First-principles data

cubic perovskite PbRbI₃; MS2 (remark: without LO-TO splitting); highest phonon wavenumber at q = 0 (without LO–TO splitting): 82 cm^-1
alpha-CsSnI3 (Pm-3m); DFT-r2SCAN; cell parameter a: 6.243 Å; mass per unit volume: 4.316 g/cm^3; mean nearest-neighbor separation: 3.380 Å; shortest I–X distance (X in the first shell): 3.121 Å; largest I–ligand distance in the first coordination shell: 3.121 Å [measured: a = 6.219 Å (α, cubic perovskite, high-temperature phase, stable above 426 K)]
Sn₂AlV₂ (Cmce); DFT-PBE; volume per atom: 18 A^3/atom
ordered Hf₀.₇₅Zr₀.₂₅N (Cmmm); DFT-PBE; ΔEf: -1.8 eV/atom
Cd2ZnSeTe2 (P3m1); DFT-PBE (remark: without LO-TO splitting); highest phonon wavenumber at q = 0 (without LO–TO splitting): 200 cm^-1
BiRbCs₂F₆ (Fm3̄m); PBE0; computed Eg^dir: 7.056 eV
ordered Hf₀.₅Zr₀.₅NbO₄ (P422); SevenNet-l3i5 (machine-learned potential); wavenumber of the lowest-lying optical phonon at the Brillouin zone centre (negative if imaginary): 63.34 cm^-1
SbInSeTe₂, atomically thin sheet, lattice parameters set to SbBiSeTe₂ values; HSEsol; computed band gap: 1.1 eV
In₂Se (I4/mmm); DFT-PBEsol (remark: doubtful; without LO-TO splitting); highest phonon wavenumber at q = 0 (without LO–TO splitting): 107 cm^-1
SnMgK₂O₄ (F4̄3m); DFT-PBE (remark: doubtful); reciprocal of the direction-averaged inverse hole effective mass: 2.586 m_0
CuO, atomically thin sheet; DFT-PBE; N(E) within ~0.4 eV of EF: 0.450 states/eV per atom; maximum zone-centre vibrational frequency of the computational cell: 573.1 cm^-1
Sn2GeSe6 (P-31m), +2.4% biaxial strain in the (0001) plane; r2SCAN+D3(BJ); volume per atom: 26 A^3/atom
Ni₉Fe₂Mn (P4/mmm); DFT-PBE; N(E) within ~0.4 eV of EF: 0.827 states/eV per atom; spin polarization P close to the Fermi level: -36.02 %; highest spin magnetic moment among all atomic sites: 3.248 μB
ordered Sn₀.₇₅Si₀.₇₅Ge₀.₅C (P3m1), under uniaxial strain of -4.5% in the [11̄00] direction, other dimensions fixed; rev-vdW-DF2; mean nearest-neighbor separation: 2.104 Å; shortest C–X distance (X in the first shell): 1.876 Å; largest C–ligand distance in the first coordination shell: 2.164 Å
ordered In₀.₄Al₀.₆As (R3m), under biaxial strain of +3% in the (0001) plane, other dimensions fixed; DFT-PBE; electron effective mass m*: 0.05 m_0
AlB₅N₆ (Cm), biaxial ε∥ = +0.8%, (001) plane; DFT (LDA); volume per atom: 7 A^3/atom